Calculated properties

SCAN predicts that nickel germanide (Ni2Ge) (space group P63/mmc, hexagonal) (under an applied pressure of 10 GPa) (remark: doubtful: the average over energy may be far from the value at the Fermi level itself, and can even change the other way) has an average DOS within approximately ±0.2 eV of the Fermi level of 0.569 states/eV per atom.

PBE+D3 gives AgGaSeTe (space group P3m1) (-2.4% uniaxial strain along [0001]) an average DOS within approximately ±0.2 eV of the Fermi level of 0.355 states/eV per atom and a mean carrier speed at the Fermi energy of 6.268 10⁵ m/s.

DFT-r2SCAN predicts that bcc Sb has an average DOS within approximately ±0.2 eV of the Fermi level of 0.590 states/eV per atom.

DFT (LDA) predicts that ZrPtAs2Cl2 (space group P2/m, monoclinic) (under an applied pressure of 6 GPa) has an average DOS within approximately ±0.2 eV of the Fermi level of 0.350 states/eV per atom.

DFT-PBEsol gives Ni4GeSi3 (space group Pm) (+1.6% biaxial strain in the (001) plane) an average DOS within approximately ±0.2 eV of the Fermi level of 0.281 states/eV per atom.

PBE+D3(BJ) gives In4AsSb3 (space group Amm2, orthorhombic) (at the lattice parameters of Ga4AsSb3) (remark: doubtful) an average DOS within approximately ±0.2 eV of the Fermi level of 0.022 states/eV per atom.

rev-vdW-DF2 predicts that CdSiAsCl (space group P3m1, trigonal) (at the lattice parameters of CdSiSbCl) has an average DOS within approximately ±0.2 eV of the Fermi level of 0.368 states/eV per atom.

DFT-PBEsol predicts that Ag2MnSi (space group Fm-3m) has an average DOS within approximately ±0.2 eV of the Fermi level of 0.337 states/eV per atom, a mean carrier speed at the Fermi energy of 6.644 10⁵ m/s, a spin polarisation near the Fermi level of -28.09 % and a largest local magnetic moment (spin contribution) of 3.787 μ_B.

DFT-PBE predicts that ruthenium nickel silicide (RuNiSi4) (space group R-3m, rhombohedral) has an average DOS within approximately ±0.2 eV of the Fermi level of 0.346 states/eV per atom.

DFT-PBEsol predicts that intermetallic RhCu (space group P63/mmc, hexagonal) (at the lattice parameters of CoCu) (remark: doubtful) has an average DOS within approximately ±0.2 eV of the Fermi level of 1.217 states/eV per atom.

PBEsol+SOC gives tantalum tin platinum sulfide (TaSnPtS6) (space group P3m1, trigonal) (-3% strain applied along the [1-100] axis) an average DOS within approximately ±0.2 eV of the Fermi level of 0.221 states/eV per atom.

DFT-PBEsol gives Ti3InO6 (space group R3) an average DOS within approximately ±0.2 eV of the Fermi level of 0.551 states/eV per atom, a spin polarisation near the Fermi level of 41.31 % and a largest local magnetic moment (spin contribution) of 0.798 μ_B.

DFT-PBE predicts that neodymium gold aluminum germanide (NdAuAl4Ge2) (space group R-3m, rhombohedral) (-1% (10-10) biaxial strain) (remark: doubtful) has an average DOS within approximately ±0.2 eV of the Fermi level of 0.606 states/eV per atom.

optB88-vdW gives CdO (space group Fm-3m) an average DOS within approximately ±0.2 eV of the Fermi level of 0.041 states/eV per atom, a Voigt–Reuss–Hill shear modulus of 52.52 GPa, a polycrystalline Young's modulus (Hill) of 139.6 GPa, a total energy per atom referenced to the zinc-blende (B3) structure of -93.14 meV per atom, a νH of 0.329 and a longitudinal sound speed in the polycrystalline material of 5.107 km s⁻¹.

r²SCAN+SOC gives indium tantalum selenide (InTaSe4) (space group Cmmm, orthorhombic) an average DOS within approximately ±0.2 eV of the Fermi level of 0.167 states/eV per atom.

WC predicts that intermetallic LuPtSn2 (space group P4/mmm, tetragonal) has an average DOS within approximately ±0.2 eV of the Fermi level of 0.452 states/eV per atom and a mean carrier speed at the Fermi energy of 7.021 10⁵ m/s.

DFT-PBEsol predicts that intermetallic AuIn2 (space group C2/m, monoclinic) has an average DOS within approximately ±0.2 eV of the Fermi level of 0.410 states/eV per atom.

DFT-PBEsol gives hexagonal Pt2Si (+3.6% axial strain along [0001] at fixed cross-section) an average DOS within approximately ±0.2 eV of the Fermi level of 0.223 states/eV per atom.

DFT-r2SCAN gives SnPb3CGe3 (space group Cm, monoclinic) (remark: doubtful) an average DOS within approximately ±0.2 eV of the Fermi level of 0.102 states/eV per atom.

DFT-PBE gives intermetallic MnFePt2Ni4 (space group C2/m, monoclinic) an average DOS within approximately ±0.2 eV of the Fermi level of 0.703 states/eV per atom, a spin polarisation near the Fermi level of -41.62 % and a largest local magnetic moment (spin contribution) of 3.408 μ_B.

DFT (LDA) gives BaCd2Sb2 (space group P-3m1) an average DOS within approximately ±0.2 eV of the Fermi level of 0.053 states/eV per atom.

DFT-r2SCAN gives Ru6Ge2Si (space group P-6) an average DOS within approximately ±0.2 eV of the Fermi level of 0.714 states/eV per atom.

rSCAN predicts that NbMoSe3Te (space group P3m1, trigonal) has an average DOS within approximately ±0.2 eV of the Fermi level of 0.463 states/eV per atom.

WC predicts that platinum palladium silicide (PtPd3Si4) (space group P4mm, tetragonal) has an average DOS within approximately ±0.2 eV of the Fermi level of 0.239 states/eV per atom.

DFT-PBE gives intermetallic TaOsHgZn (space group P4mm, tetragonal) (under an applied pressure of 8 GPa) an average DOS within approximately ±0.2 eV of the Fermi level of 0.496 states/eV per atom and a mean carrier speed at the Fermi energy of 4.520 10⁵ m/s.

DFT-PBE predicts that scandium ruthenium germanide (ScRuGe2) (space group Fm-3m, cubic) has an average DOS within approximately ±0.2 eV of the Fermi level of 0.576 states/eV per atom and a mean carrier speed at the Fermi energy of 4.140 10⁵ m/s.

DFT-PBEsol predicts that intermetallic TiCo2Hg (space group Fm-3m, cubic) (remark: doubtful) has an average DOS within approximately ±0.2 eV of the Fermi level of 0.379 states/eV per atom.

AM05 gives C15 ZrV2 ((001) plane strained biaxially by -3.6%, remaining dimensions unchanged) an average DOS within approximately ±0.2 eV of the Fermi level of 1.605 states/eV per atom, a ΔE vs. the undeformed cell of 43.91 meV per atom and a mean in-plane stress σ∥ (positive = tensile) of -13.37 GPa.

DFT (LDA) gives SiC (space group P63/mmc, hexagonal) an average DOS within approximately ±0.2 eV of the Fermi level of 0.113 states/eV per atom and an energy relative to the P63mc phase of 732.0 meV per atom.

PBE+D3(BJ) predicts that Sn2S2SeTe (space group P3m1, trigonal) (-2% (0001) biaxial strain) has an average DOS within approximately ±0.2 eV of the Fermi level of 0.253 states/eV per atom, a ΔE vs. the undeformed cell of 7.283 meV per atom and a mean in-plane stress σ∥ (positive = tensile) of -2.299 GPa.

DFT-PBE predicts that Ga2PSb (space group P3m1, trigonal) (-2% (0001) biaxial strain) has an average DOS within approximately ±0.2 eV of the Fermi level of 0.066 states/eV per atom, a ΔE vs. the undeformed cell of 8.977 meV per atom and a mean in-plane stress σ∥ (positive = tensile) of -2.841 GPa.

DFT (LDA) gives a two-dimensional crystal of ZrSeTe an average DOS within approximately ±0.2 eV of the Fermi level of 0.288 states/eV per atom.